{"formula": "NbLuO₄", "sg": "P4/nbm, tetragonal", "xc": "DD-RSH-CAM", "theoretical Eg [eV]": 6.34}